Simulation summary

Si-C bond oxidation in Si(OH)2F-CH3 (cluster model of a low-k organosilicate) by peracetic acid, aqueous phase, reactants plus 3 explicit H2O, etchant conc. 1 M, multistep oxidative route
functional: ωB97M-V/C-PCM//B3LYP-D4
remark: this method missed its lab check; the change with temperature is unreliable; B3LYP-D4 and ωB97M-V disagree, so the saddle may be misplaced; probably too high, as this functional overestimates saddles with a long O-O bond
log10 of the Eyring rate constant per bond (s⁻¹) at 80 °C and 1 M etchant: -12.5

antiferrodistortive SrTiO3, Hg at the Ti position, spin state with total moment 0 μB for defect charge +2 and 1 μB for defect charge +1
functional: r²SCAN + one-dimensional multiphonon theory with HSE06 coupling
remark: one charge is never the lowest (negative U); depends on the cell's size; may include a distortion of the host itself; other routes probably dominate; such values missed their lab check badly, and real capture can be far faster
direct multiphonon electron capture cross-section at 300 K, charge state +2: 1.9e-16 cm²
direct nonradiative multiphonon hole capture cross section at T = 300 K, initial charge state +1: 5.5e-18 cm²

amorphous SiO2 with 1.4 free OH per nm², one impact of a neutral 5 eV Cl atom, incident along the normal, aimed at a point 0.1 Å from the highest Si atom, on a line that passes 1.28 Å from O at the top and 1.96 Å from H 0.1 Å above the top, slab at 0 K, depths below the host's highest atom, negative above it
functional: r²SCAN molecular dynamics
remark: the total energy wasn't well conserved; one trajectory, not a mean; a learned potential made the glass
projectile kinetic energy at 1.3 fs: 5.09 eV
projectile kinetic energy at 13.3 fs: 5.24 eV
projectile kinetic energy at 25.3 fs: 4.97 eV
projectile kinetic energy at 38.8 fs: 2.44 eV
projectile kinetic energy at 50.8 fs: 0.42 eV
projectile kinetic energy at 77.8 fs: 0.37 eV

amorphous Al2O3 on the (-201) surface of β-Ga2O3, O atom (bonded to 1 H at 1.00 Å and 2 Al at 1.76 to 1.80 Å; bonded to the added H; 1.2 Å into the amorphous Al2O3 from the interface) at an O vacancy with added H (charge +3; 1.6 Å into the amorphous Al2O3 from the interface) in a stack
functional: HSE06
remark: one small model of the interface; the glass has partly ordered; includes a wider rearrangement of the stack; atoms move off their sites; the passivant doesn't stay bonded at the defect
IAO-derived net atomic charge q(O) in the ground state: -0.79 e

SiC [F-43m], interstitial O at the Si core of the 90° Shockley partial, Burgers vector 1/6⟨112⟩, line along ⟨110⟩, glide plane (111), core structure: glide set, with the double-period reconstruction, one defect per 12.3 Å of line
functional: r2SCAN
remark: this method missed its lab check in Si
binding energy to the dislocation (positive = attractive) at a Fermi level 0.52 eV above the VBM: 3.83 eV
binding energy to the dislocation (positive = attractive) at a Fermi level 1.72 eV above the VBM: 3.60 eV

Br-adsorbed ZrN(100) (θ = 7.2 Br/nm², initially adsorbate-free surface), surface unit cell of 0.84 nm²
functional: r²SCAN+rVV10
remark: from a provisional projection
average Br–Zr ICOHP of added Br bonded to 2 Zr: -2.68 eV
mean Br-Zr bond order (ICOBI) for added Br bonded to 2 Zr: 0.51

amorphous In-Ga-Zn-O (In:Ga:Zn = 2:3:1), Ga atom (neighbours O at 1.84, 1.84 and 1.86 Å; H at 1.67 Å; nearest metal Ga at 3.01 Å; 1.67 Å from the defect) at interstitial H (charge -1; as H on metal; nearest metals Ga at 1.7 Å, Zn at 1.7 Å, Ga at 2.5 Å, In at 3.5 Å and In at 3.6 Å)
functional: LAK on r²SCAN geometries
remark: such values missed their lab check; a learned potential made the glass; usually not the lowest form at this charge; includes a lasting rearrangement of the glass
⁷¹Ga quadrupolar coupling constant C_Q: -21.2 MHz
asymmetry parameter η of the electric field gradient tensor: 0.72

α-Al2O3, C at the Al position neighboring Mg at the Al position, charge +1, spin 1/2, about C1 symmetry, nucleus: O with 4 Al at 1.84 to 1.98 Å, 2.61 Å from the atom with the most spin
functional: PBEsol on HSE06 geometries
¹⁷O isotropic hyperfine coupling constant: -0.15 MHz
¹⁷O anisotropic HFCC A_aniso (A∥ = A_iso + 2A_aniso): -4.33 MHz
e²qQ/h for ¹⁷O: 1.99 MHz
N↑ − N↓ in the atom's Voronoi cell: 0.024 electrons

pristine monoclinic HfO2(001), surface Hf atom (bonded to 6 O; 0.9 Å below the adsorbate-free surface's top heavy atom) beside reacted iPrOH (split into C3H7O (on Hf) and H (on O)), adsorbed at a surface density of 0.95 × 10¹⁴ per cm²
functional: PBEsol ΔSCF on r²SCAN+rVV10 geometries
remark: its lab check passed, but had no case like this; the surface is metastable, as it has a lower form; other products may be lower; less sure for a transition metal in a compound
XPS chemical shift of Hf 4f7/2 from the substrate component: 0.10 eV

Ti at the Σ19 symmetric tilt GB in fcc Cu with boundary plane (331) and tilt axis [1-10], substitutional at Cu site, 3.59 solute atoms/nm²
functional: r²SCAN + Landauer transport
remark: this method missed its lab check on pure metals' clean boundaries; may not be converged
solute-induced increase in specific grain boundary resistance: 0.279 fΩ m²
areal resistance: 0.533 fΩ m²
mean electron reflectivity: 38.2 %
areal Landauer conductance: 0.7155 ×10¹⁵ S/m²

initially pristine MgO (100), with 5.7 O per nm² replaced by S, surface unit cell of 1.41 nm²
functional: r²SCAN+rVV10
remark: a rebuilt layer, which a real surface needn't reach
ΔV_vac relative to the unmodified surface, referenced to the bulk-like potential in the slab interior: 2.08 eV

gaseous MnCp(CO)2(N2), name: dicarbonyl(cyclopentadienyl)(dinitrogen)manganese
functional: B2GP-PLYP-D3(BJ)//ωB97X-D3(BJ)
remark: not checked against measurements; the double hybrid and the other functionals disagree
ionization energy (adiabatic): 8.15 eV

C adatom on Rh(211) precovered with 5.6 C atoms per nm², 1.07 nm² surface supercell
functional: r²SCAN+rVV10//rev-vdW-DF2
remark: the same calculation in rev-vdW-DF2 missed its lab check on clean surfaces; the layer has a lower arrangement that the search missed; the slab's lower magnetic state isn't used
formation energy w.r.t. CH4(g) + H2(g): 1.67 eV
shift in adsorption energy vs. the clean surface (positive if weaker): 0.74 eV

orthorhombic MoN [Pnma], vacancy-assisted Ga migration, substituting for Mo, with an Mo vacancy partner, cell setting b < c < a
functional: RPBE on r²SCAN geometries
remark: not checked against measurements; the perfect host can distort, which makes this less sure; a structure wasn't relaxed in its final electronic state; activation energies built on it missed their lab check
in-plane migration barrier, (100) plane: 3.07 eV
upper limit on the migration energy for diffusion in all three dimensions: 3.39 eV
highest saddle-point energy for solute jumps, relative to the most stable solute–vacancy pair: 0.98 eV

amorphous InGaO_x (In/Ga = 1/5), O atom (bonded to 3 Ga; 2.05 Å from the defect) at an O vacancy with two H 3.9 and 4.1 Å away (charge 0; as two H on metals; the missing O was bonded to 3 Ga; the metals nearest to the vacant site are Ga at 2.1 Å, Ga at 2.1 Å, Ga at 2.8 Å, Ga at 2.9 Å and Ga at 2.9 Å)
functional: LAK on r²SCAN geometries
remark: such values missed their lab check; a learned potential made the glass; includes a lasting rearrangement of the glass
C_Q (e²qQ/h) of ¹⁷O: 5.92 MHz

InSb (F-43m) with Sn replacing 3.12% of the Sb atoms (4.5×10²⁰ cm⁻³), neutral dopant repeated periodically, cell clamped at the dopant-free r2SCAN+rVV10 lattice, SO coupling ignored
functional: TASK on r²SCAN geometries
remark: not checked against measurements
Fermi level position below the valence band maximum: 0.200 eV
E_CBM − E_F: 0.571 eV

amorphous In-Ga-Zn-O (In:Ga:Zn = 2:1:2), O atom (neighbours Ga at 1.82 Å (which has 4 O), Ga at 1.87 Å (4 O), Zn at 2.01 Å (5 O)), pristine structure from quench run 5, 1 eV line broadening, absolute energy scale set by the measured peak of ZnO
functional: LAK with a full core hole on r²SCAN geometries
remark: such values missed their lab check; a learned potential made the glass
oxygen K-edge XAS onset (0.25 Mb cross-section threshold): 532.63 eV
absorption-weighted mean photon energy ⟨E⟩ at the O K edge from 528 to 548 eV: 538.66 eV
O K-edge NEXAFS peak position (1st of 3): 535.1 eV
energy position of oxygen K-edge XANES peak 2 of 3: 543.0 eV
O K-edge photoabsorption peak location (no. 3 of 3): 544.7 eV

amorphous GaZnO_x (Ga/Zn = 5/1), Ga atom (bonded to 4 O; 3.94 Å from the defect) at interstitial H (charge -1; as H on metal; nearest metals Zn at 1.7 Å, Ga at 1.7 Å, Zn at 2.5 Å, Ga at 2.9 Å and Ga at 3.1 Å)
functional: HSE06 on r²SCAN geometries
remark: such values missed their lab check; a learned potential made the glass; usually not the lowest form at this charge
⁷¹Ga quadrupolar coupling constant C_Q: -17.8 MHz

bare α-MoO3(010), ligand transfer O* + POCl3 → O-POCl2* + Cl*, which hands Cl to a top Mo atom (originally bonded to 6 O), 1.29 nm² cell
functional: r²SCAN+rVV10
remark: the slab may be too thin
new Cl–Mo bond length in the product: 2.32 Å
new P–O bond length in the product: 1.57 Å

H_i in the interface region of HfO2 on Ga-terminated GaAs(001), 2.5 Å into the GaAs from interface 2, the lower cation-terminated (001) face of GaAs against HfO2, bonded to 1 As at charge +1, bonded to 1 Ga at charge -1
functional: HSE06
remark: one site in one model; a metastable level; its depth differs with its charge; this method missed its lab check
ε(0/-1) − E_VBM, GaAs: 0.70 eV
trap depth below the GaAs conduction band edge, 0/-1 transition: 0.55 eV
E_t − E_v (0/-1), a-HfO2: 2.91 eV
trap depth below the conduction band of amorphous HfO2, 0/-1 transition: 2.64 eV

diamond cubic Si [Fd-3m], substitutional Ir, spin state with total moment 1 μB for defect charge 0 and 0 μB for defect charge -1
functional: DD-r²SCAN
remark: such values missed their lab check
E(q = 0, R_eq of q = -1) − E(q = 0, R_eq of q = 0): 0.14 eV
S_HR in charge state 0, from the geometry of charge state -1: 8.5
ħΩ (charge 0, 0/-1 configuration coordinate): 17 meV
E(q = -1, R_eq of q = 0) − E(q = -1, R_eq of q = -1): 0.15 eV
S_HR in charge state -1, from the geometry of charge state 0: 8.8
ħΩ (charge -1, 0/-1 configuration coordinate): 18 meV

reaction iPr-amd* → CH3CH(CH3)NCCH3* + CH3CH(CH3)N* on Al-terminated Ni2Al3(10-11), iPr-amd: N,N'-diisopropylacetamidinate
functional: RPBE//rev-vdW-DF2
barrier height from the adsorbed reactant to the transition state: 0.93 eV

interstitial yttrium impurity in amorphous hydrogenated carbon (a-C:H, 36% H), charge state q = +2, electron chemical potential at midgap, average over the cells' most stable sites
functional: DD-PBE0 on r²SCAN geometries
remark: not checked against measurements; the glass is a bond-switching model; charge or spin leaves the guest in some cells; the glass settled further in some cells
solution energy relative to a free Y atom: -2.01 eV

Ge vacancy near the SiO2/Si0.5Ge0.5(001) interface (Si0.5Ge0.5 strained to Si), 9.0 Å into the Si0.5Ge0.5 from interface 2, site bonded to 2 Ge + 2 Si, E_F at the Si0.5Ge0.5 VBM, vs. Ge
functional: HISS
remark: one site in one model; a nearby site is lower; a lower state of another sort isn't counted; not converged with the cell's size; not checked against measurements
formation energy, charge state -2: 5.12 eV